DFT results

Calculations on electrons in Rb3Sc(OH)6 (R-3c) with r2SCAN + spin-orbit coupling yield a Seebeck coefficient at 900 K (doping 1e+18 per cm³) of -555 μV/K, a Seebeck coefficient at 900 K (doping 1e+19 per cm³) of -358 μV/K and a Seebeck coefficient at 900 K (doping 1e+20 per cm³) of -174 μV/K.

With r2SCAN + spin-orbit coupling, we obtain for holes in FeOCl-type titanium nitride iodide (remark: The undoped crystal's own electrons and holes change the coefficient by 10 μV/K or more up to 10¹⁹ per cm³ at 300 K, up to 10²⁰ at 600 K and up to 10²⁰ at 900 K, and the second set's often at heavier doping and lower temperature too. Those values, of which some even have their sign reversed, hang on the gap, and on giving electrons and holes the same relaxation time. r2SCAN usually makes a gap too narrow. HSE06 gives these bands a gap of 0.47 eV) a Seebeck coefficient at 900 K (doping 1e+18 per cm³) of 26 μV/K, a Seebeck coefficient at 900 K (doping 1e+19 per cm³) of 43 μV/K, a Seebeck coefficient at 900 K (doping 1e+20 per cm³) of 163 μV/K and a Seebeck coefficient at 900 K (doping 1e+21 per cm³) of 151 μV/K.

Calculations on electron transport in Sn₃GeO₅ (P2₁) with HSE06 + spin-orbit coupling yield a Seebeck coefficient at 900 K (doping 1e+18 per cm³) of -688 μV/K, a Seebeck coefficient at 900 K (doping 1e+19 per cm³) of -490 μV/K, a Seebeck coefficient at 900 K (doping 1e+20 per cm³) of -296 μV/K and a Seebeck coefficient at 900 K (doping 1e+21 per cm³) of -132 μV/K.

Calculations on electrons in Cs2NaTbCl6 (Fm-3m) with hybrid DFT (HSE06) yield a Seebeck coefficient at 900 K (doping 1e+18 per cm³) of -788 μV/K, a Seebeck coefficient at 900 K (doping 1e+19 per cm³) of -590 μV/K, a Seebeck coefficient at 900 K (doping 1e+20 per cm³) of -392 μV/K and a Seebeck coefficient at 900 K (doping 1e+21 per cm³) of -199 μV/K.

With r2SCAN + spin-orbit coupling, we obtain for holes in Sr₃O(CO₄) (I4/mcm) a Seebeck coefficient at 900 K (doping 1e+18 per cm³) of 816 μV/K, a Seebeck coefficient at 900 K (doping 1e+19 per cm³) of 618 μV/K, a Seebeck coefficient at 900 K (doping 1e+20 per cm³) of 422 μV/K and a Seebeck coefficient at 900 K (doping 1e+21 per cm³) of 237 μV/K.

With r2SCAN + spin-orbit coupling, we obtain for holes in potassium tetrafluoroaurate(III) (I4/mcm) (remark: The holes are so heavy that they may hop rather than move in bands, which the calculation assumes) a Seebeck coefficient at 900 K (doping 1e+18 per cm³) of 849 μV/K, a Seebeck coefficient at 900 K (doping 1e+19 per cm³) of 651 μV/K, a Seebeck coefficient at 900 K (doping 1e+20 per cm³) of 452 μV/K and a Seebeck coefficient at 900 K (doping 1e+21 per cm³) of 250 μV/K.

With r2SCAN + spin-orbit coupling, we obtain for electron transport in CdSiSb₂ (I4̄2d) (remark: The undoped crystal's own electrons and holes change the coefficient by 10 μV/K or more up to 10¹⁸ per cm³ at 900 K, and the second set's often at heavier doping and lower temperature too. Those values hang on the gap, and on giving electrons and holes the same relaxation time. r2SCAN usually makes a gap too narrow. HSE06 gives these bands a gap of 0.84 eV) a Seebeck coefficient at 900 K (doping 1e+18 per cm³) of -376 μV/K, a Seebeck coefficient at 900 K (doping 1e+19 per cm³) of -373 μV/K, a Seebeck coefficient at 900 K (doping 1e+20 per cm³) of -225 μV/K and a Seebeck coefficient at 900 K (doping 1e+21 per cm³) of -99 μV/K.

With r2SCAN + spin-orbit coupling, we obtain for electron transport in LiBeBO₃ (P1̄) a Seebeck coefficient at 900 K (doping 1e+18 per cm³) of -600 μV/K, a Seebeck coefficient at 900 K (doping 1e+19 per cm³) of -403 μV/K, a Seebeck coefficient at 900 K (doping 1e+20 per cm³) of -218 μV/K and a Seebeck coefficient at 900 K (doping 1e+21 per cm³) of -101 μV/K.